Computed values

Within DFT (r2SCAN), an O atom (bonded to 2 In and 1 Zn; 2.90 Å from the defect) (the higher in shift of 2 such) at an O vacancy (charge 0; the missing O was bonded to 1 In, 2 Ga and 1 Zn; nearest metals In at 1.2 Å, Ga at 1.7 Å, Ga at 2.3 Å, Zn at 2.6 Å and In at 3.6 Å) in a-InGaZnO<sub>4</sub> cooled at a rate of 270 × 10¹² K/s (remark: not checked against measurements; a learned potential made the glass; with the core hole its sign may differ) is found to have an O 1s BE shift (initial state only) vs. mean O BE of the defect-free film of -0.02 eV and an initial-state O 1s core-level binding energy shift relative to the same atom in the defect-free structure of 0.15 eV.